DFT results

Calculations on Ta₂CrSe₂S₄ (space group R3m) with r2SCAN+rVV10 yield an abs(m_spin) on Cr (SOC) of 2.17 μ_B and an abs(m_spin) on Ta (SOC) of 0.26 μ_B. Calculations on the lead manganese tungsten oxide Pb₂MnWO₆ (space group Fm3̄m) with r2SCAN+U yield an abs(m_spin) on Mn (SOC) of 4.19 μ_B. Calculations on the barium bismuth manganese oxide Ba₄Bi₃MnO₁₂ (space group Im3̄m) with r2SCAN meta-GGA yield an abs(m_spin) on Mn (SOC) of 3.01 μ_B. Calculations on the potassium plutonium titanium sulfide K₃Pu₂TiS₆ (space group C2/m) with r2SCAN meta-GGA yield an abs(m_spin) on Pu (SOC) of 4.54 μ_B, an abs(m_spin) on Ti (SOC) of 0.87 μ_B and a total spin magnetization with SOC of 10.69 μB per formula unit. Calculations on the sodium thallium plutonium bromide Na₃Tl₃PuBr₈ (space group R3̄m) with r2SCAN+rVV10 yield an abs(m_spin) on Pu (SOC) of 5.18 μ_B. Calculations on PuK₂Br₂Cl₄ (space group C2/m) with r2SCAN+U yield an abs(m_spin) on Pu (SOC) of 3.70 μ_B and a total spin magnetization with SOC of 3.86 μB per formula unit. Calculations on WICl3 (space group C2/m) with r2SCAN+U+rVV10 yield an abs(m_spin) on W (SOC) of 1.20 μ_B. With r2SCAN meta-GGA, we obtain for Cr₂Pt₉Zn intermetallic (space group P4/mmm) an abs(m_spin) on Cr (SOC) of 3.10 μ_B. Calculations on RuTlH₂F₈ (space group C2/m) with r2SCAN+rVV10 yield an abs(m_spin) on Ru (SOC) of 1.60 μ_B. Calculations on the nickel plutonium oxide NiPu₂O₈ (space group C2/m) with r2SCAN+U yield an abs(m_spin) on Ni (SOC) of 1.64 μ_B and an abs(m_spin) on Pu (SOC) of 1.04 μ_B. Calculations on V₂CrIr₅ intermetallic (space group Pbam) with r2SCAN meta-GGA yield an abs(m_spin) on Cr (SOC) of 2.61 μ_B. With r2SCAN+rVV10, we obtain for the rubidium yttrium uranium sulfide Rb₃YU₂S₆ (space group C2/m) an abs(m_spin) on U (SOC) of 2.43 μ_B and a total spin magnetization with SOC of 5.77 μB per formula unit. Calculations on Yb₂PdB₂O₆ (space group P1̄) with r2SCAN meta-GGA yield an abs(m_spin) on Yb (SOC) of 0.37 μ_B and an abs(m_spin) on Pd (SOC) of 0.69 μ_B. Calculations on the potassium silver neptunium sulfide K₂Ag₂NpS₄ (space group C2/m) with r2SCAN meta-GGA yield an abs(m_spin) on Np (SOC) of 2.82 μ_B. Calculations on the rubidium neptunium vanadium sulfide Rb₃Np₂VS₆ (space group C2/m) with r2SCAN+rVV10 yield an abs(m_spin) on Np (SOC) of 3.22 μ_B, an abs(m_spin) on V (SOC) of 2.39 μ_B and a total spin magnetization with SOC of 9.73 μB per formula unit. Calculations on Ba₂PtCmO₆ (space group Fm3̄m) with r2SCAN meta-GGA yield a Cm spin moment magnitude (with SOC) of 5.67 μ_B and a total spin magnetization with SOC of 5.92 μB per formula unit. With r2SCAN+rVV10, we obtain for CuGdSrTe₂Se (space group Cmcm) an abs(m_spin) on Gd (SOC) of 6.97 μ_B. Calculations on MnIn2I4 (space group P21/m) with r2SCAN+U+rVV10 yield an abs(m_spin) on Mn (SOC) of 4.49 μ_B. With r2SCAN meta-GGA, we obtain for CrCu₄Sn intermetallic (space group F4̄3m) an abs(m_spin) on Cr (SOC) of 3.75 μ_B and a total spin magnetization with SOC of 3.98 μB per formula unit. With r2SCAN+rVV10, we obtain for the francium iron sulfide FrFeS₂ (space group C2/c) an abs(m_spin) on Fe (SOC) of 3.28 μ_B. Calculations on ordered K₁.₅Na₀.₅NpS₃ (space group C2/m) with r2SCAN+rVV10 yield an abs(m_spin) on Np (SOC) of 2.75 μ_B. Calculations on MgNiPt₂ intermetallic (space group P4/mmm) with r2SCAN meta-GGA yield an abs(m_spin) on Ni (SOC) of 0.88 μ_B, an abs(m_spin) on Pt (SOC) of 0.19 μ_B and a total spin magnetization with SOC of 1.16 μB per formula unit. Calculations on the radium strontium osmium oxide Ra₂SrOsO₆ (space group I4/m) with r2SCAN meta-GGA yield an abs(m_spin) on Os (SOC) of 0.83 μ_B. Calculations on NbVSn intermetallic (space group I4mm) with r2SCAN meta-GGA yield an abs(m_spin) on Nb (SOC) of 0.29 μ_B, an abs(m_spin) on V (SOC) of 0.65 μ_B and a total spin magnetization with SOC of 0.26 μB per formula unit. Calculations on FrAmO2(NO3)3 (space group R-3c) with r2SCAN meta-GGA yield an abs(m_spin) on Am (SOC) of 2.47 μ_B and a total spin magnetization with SOC of 2.90 μB per formula unit. Calculations on the uranium chromium boride UCrB₄ (space group Pbam) with r2SCAN meta-GGA yield an abs(m_spin) on U (SOC) of 0.98 μ_B and an abs(m_spin) on Cr (SOC) of 1.36 μ_B. With r2SCAN meta-GGA, we obtain for Ni₂Pt₃Ag intermetallic (space group P4/mmm) an abs(m_spin) on Ni (SOC) of 1.02 μ_B and a total spin magnetization with SOC of 2.84 μB per formula unit. Calculations on MnNi₅Pt₂ intermetallic (space group Pbam) with r2SCAN meta-GGA yield an abs(m_spin) on Mn (SOC) of 3.73 μ_B, an abs(m_spin) on Ni (SOC) of 0.86 μ_B, an abs(m_spin) on Pt (SOC) of 0.33 μ_B and a total spin magnetization with SOC of 8.35 μB per formula unit. Calculations on the rubidium strontium plutonium bromide RbSrPuBr₆ (space group P3̄1c) with r2SCAN+U yield an abs(m_spin) on Pu (SOC) of 4.65 μ_B and a total spin magnetization with SOC of 4.86 μB per formula unit. With r2SCAN+rVV10, we obtain for Ba2N2Te (space group C2/c) an abs(m_spin) on N (SOC) of 0.24 μ_B. With r2SCAN+U, we obtain for pyrochlore Ni₂Hg₂OF₆ an abs(m_spin) on Ni (SOC) of 1.74 μ_B. Calculations on FeRuPtGa intermetallic (space group F4̄3m) with r2SCAN meta-GGA yield an abs(m_spin) on Fe (SOC) of 3.33 μ_B, an abs(m_spin) on Ru (SOC) of 0.93 μ_B, an abs(m_spin) on Pt (SOC) of 0.29 μ_B and a total spin magnetization with SOC of 4.50 μB per formula unit.